DFT (r2SCAN) run on MgCu in Pm-3m, no. 221 finished: shortest Mg–Cu bond length = 2.70 angstrom
DFT (r2SCAN) run on Hf3Cu4Ge4 in Immm, no. 71 finished: shortest Cu–Ge bond length = 2.37 angstrom, shortest Hf–Ge bond length = 2.77 angstrom
DFT (r2SCAN) run on ErCu3O2(SeO3)2Cl francisite finished: shortest Se–O bond length = 1.71 angstrom, shortest Cu–O bond length = 1.89 angstrom, shortest Er–O bond length = 2.27 angstrom, shortest Cu–Cl bond length = 3.00 angstrom
r2SCAN+U+rVV10 run on KPbVBr6 in P-31c, no. 163 finished: shortest V–Br bond length = 2.56 angstrom, shortest Pb–Br bond length = 3.01 angstrom, shortest K–Br bond length = 3.21 angstrom
DFT (r2SCAN) run on Dy3Ni7B2 in P63/mmc finished: shortest Ni–B bond length = 2.03 angstrom, distance between nearest nickel atoms = 2.50 angstrom, shortest Dy–Ni bond length = 2.89 angstrom
r2SCAN+rVV10 run on Rb4Hf3S14 in C2/c, no. 15 finished: distance between nearest sulfur atoms = 2.09 angstrom, shortest Hf–S bond length = 2.43 angstrom, shortest Rb–S bond length = 3.25 angstrom
r2SCAN+rVV10 run on C14H13NOS in P21 finished: shortest C–H bond length = 1.08 angstrom, shortest C–N bond length = 1.36 angstrom, distance between nearest carbon atoms = 1.37 angstrom, shortest C–O bond length = 1.44 angstrom, shortest C–S bond length = 1.84 angstrom
r2SCAN+U+rVV10 run on TlCuMn2Cl8 in P-3 finished: shortest Mn–Cl bond length = 2.28 angstrom, shortest Cu–Cl bond length = 2.36 angstrom, shortest Tl–Cl bond length = 3.47 angstrom
DFT (r2SCAN) run on TmPdGa2 in Cmcm, no. 63 finished: distance between nearest gallium atoms = 2.57 angstrom, shortest Pd–Ga bond length = 2.62 angstrom, shortest Tm–Pd bond length = 2.88 angstrom
DFT (r2SCAN) run on Ta3SiN in Cmcm, no. 63 finished: shortest Ta–N bond length = 2.11 angstrom, shortest Ta–Si bond length = 2.56 angstrom
DFT (r2SCAN) run on VRh2Pt in Ama2, no. 40 finished: shortest V–Rh bond length = 2.65 angstrom, shortest V–Pt bond length = 2.67 angstrom
r2SCAN+rVV10 run on CSO3ClF3 in P21/c, no. 14 finished: shortest C–F bond length = 1.32 angstrom, shortest C–O bond length = 1.40 angstrom, shortest S–O bond length = 1.42 angstrom, shortest S–Cl bond length = 2.00 angstrom
DFT (r2SCAN) run on PaNpVO6 in P-31c finished: shortest V–O bond length = 2.02 angstrom, shortest Pa–O bond length = 2.18 angstrom, shortest Np–O bond length = 2.28 angstrom
DFT (r2SCAN) run on ScMnAl in Amm2 finished: distance between nearest manganese atoms = 2.56 angstrom, shortest Mn–Al bond length = 2.58 angstrom, shortest Sc–Mn bond length = 3.01 angstrom
DFT (r2SCAN) run on TiTa5Fe6 in Immm, no. 71 finished: shortest Ta–Fe bond length = 2.63 angstrom, shortest Ti–Fe bond length = 2.63 angstrom
DFT (r2SCAN) run on MnTi4N5 in I4/m, no. 87 finished: shortest Ti–N bond length = 2.10 angstrom, shortest Mn–N bond length = 2.11 angstrom
r2SCAN+rVV10 run on C16H17F3N2O2 in P-1 finished: shortest C–H bond length = 1.08 angstrom, shortest C–O bond length = 1.23 angstrom, shortest C–N bond length = 1.30 angstrom, distance between nearest nitrogen atoms = 1.32 angstrom, distance between nearest carbon atoms = 1.34 angstrom, shortest C–F bond length = 1.35 angstrom
DFT (r2SCAN) run on MgZr5 in P4/mmm, no. 123 finished: distance between nearest magnesium atoms = 3.17 angstrom, distance between nearest zirconium atoms = 3.17 angstrom
r2SCAN+rVV10 run on ZnAu2GeTe4 in I-42m, no. 121 finished: shortest Ge–Te bond length = 2.65 angstrom, shortest Zn–Te bond length = 2.67 angstrom, shortest Au–Te bond length = 2.69 angstrom
DFT (r2SCAN) run on BaSrYSbO6 in F-43m, no. 216 finished: shortest Sb–O bond length = 1.98 angstrom, shortest Y–O bond length = 2.21 angstrom, shortest Ba–O bond length = 2.96 angstrom, shortest Sr–O bond length = 2.96 angstrom
DFT (r2SCAN) run on Sc6Hf2Zr in P-6m2, no. 187 finished: distance between nearest scandium atoms = 3.07 angstrom, shortest Sc–Hf bond length = 3.11 angstrom, shortest Sc–Zr bond length = 3.19 angstrom
r2SCAN+rVV10 run on C13H13Cl4N2OSb in P-1, no. 2 finished: shortest Sb–Cl bond length = 2.43 angstrom
DFT (r2SCAN) run on La12Pd5Sn in Immm, no. 71 finished: shortest La–Pd bond length = 2.87 angstrom, shortest La–Sn bond length = 3.54 angstrom
r2SCAN+rVV10 run on Sb2SeS2 in C2/m, no. 12 finished: shortest Sb–S bond length = 2.50 angstrom, shortest Sb–Se bond length = 2.59 angstrom
r2SCAN+rVV10 run on La2SnBi in Cmcm, no. 63 finished: distance between nearest tin atoms = 3.14 angstrom, shortest La–Bi bond length = 3.19 angstrom
DFT (r2SCAN) run on Ca2Pt3AgGa4 in P-4m2 finished: shortest Pt–Ga bond length = 2.46 angstrom, shortest Ag–Ga bond length = 2.56 angstrom, shortest Ca–Pt bond length = 3.26 angstrom
DFT (r2SCAN) run on KEu4F10 in I4/m, no. 87 finished: shortest Eu–F bond length = 2.45 angstrom, shortest K–F bond length = 2.64 angstrom
DFT (r2SCAN) run on U2N3H in C2/m, no. 12 finished: shortest U–N bond length = 2.20 angstrom, shortest U–H bond length = 2.32 angstrom
DFT (r2SCAN) run on Ta3CoAl2C in Fd-3m, no. 227 finished: shortest Ta–C bond length = 2.17 angstrom, shortest Co–Al bond length = 2.49 angstrom
DFT (r2SCAN) run on CrPd5P in P4/mmm finished: shortest Pd–P bond length = 2.41 angstrom, shortest Cr–Pd bond length = 2.76 angstrom
DFT (r2SCAN) run on Nb3C2S in P63/mmc, no. 194 finished: shortest Nb–C bond length = 2.21 angstrom, shortest Nb–S bond length = 2.58 angstrom
DFT (r2SCAN) run on Fe2Pt8In in C2/m, no. 12 finished: shortest Fe–Pt bond length = 2.65 angstrom, shortest Pt–In bond length = 2.75 angstrom